Simulation summary

EV93 run on CrRh2Se4 in P-1, neutral Rh vacancy, 28-atom cell finished: density of states within about 0.4 eV of the Fermi level = 0.346 states/eV per atom, spin polarisation near the Fermi level = 1.88 %, net spin moment of the cell = 0.325 μB, largest spin moment on one atom = 3.079 μB
r2SCAN+SOC run on AsLaPdRhSb in P4/nmm, no. 129 finished: density of states within about 0.4 eV of the Fermi level = 0.411 states/eV per atom
r2SCAN+rVV10 run on Ba2FeNbO6 in P4/mmm, no. 123, Fe_Nb⁰ defect, calculated in a cell of 40 atoms (remark: not the ground state) finished: density of states within about 0.4 eV of the Fermi level = 0.050 states/eV per atom, spin polarisation near the Fermi level = 37.48 %, net spin moment of the cell = 23 μB, largest spin moment on one atom = 4.050 μB
DFT (r2SCAN) run on AlAu4Mg2Sc in R-3m, no. 166, V_Al⁰ defect, calculated in a cell of 32 atoms finished: density of states within about 0.4 eV of the Fermi level = 0.400 states/eV per atom
hybrid DFT (HSE06) run on Pd6AuSn12 in R-3, neutral Au interstitial, 38-atom cell (remark: doubtful) finished: density of states within about 0.4 eV of the Fermi level = 0.385 states/eV per atom
hybrid DFT (HSE06) run on Nb2Ru7Ta2Ti3 in Pm, no. 6 finished: density of states within about 0.4 eV of the Fermi level = 0.324 states/eV per atom
DFT (LDA) run on Au4Sb11Se12Si in Cm, no. 8 finished: density of states within about 0.4 eV of the Fermi level = 0.348 states/eV per atom
WC run on Cu4LaSc in P6/mmm, no. 191 finished: density of states within about 0.4 eV of the Fermi level = 0.709 states/eV per atom
DFT (r2SCAN) run on Al3Au4GeSr2 in P-4m2, no. 115, Ga_Ge defect, 1 out of 4 finished: density of states within about 0.4 eV of the Fermi level = 0.391 states/eV per atom
TM run on CoIrLaP2 in I-4m2, no. 119, As_P defect, with 10% arsenic finished: density of states within about 0.4 eV of the Fermi level = 0.647 states/eV per atom
DFT (r2SCAN) run on Ga5PtRh4 in P4/mmm, no. 123, V_Pt⁰ defect, calculated in a cell of 40 atoms finished: density of states within about 0.4 eV of the Fermi level = 0.329 states/eV per atom
SOGGA11 run on La2Pd3RuGe4 in P-4m2, neutral Ru-on-Pd antisite (5-fold site), 30-atom cell finished: density of states within about 0.4 eV of the Fermi level = 0.529 states/eV per atom